In experiments on Sb (trigonal, R-3m), the bulk modulus is 38.7 GPa (single crystal, 298 K, Reuss value from single-crystal elastic constants). Within LDA, bcc elemental antimony is found to have a B_0 of 70 GPa.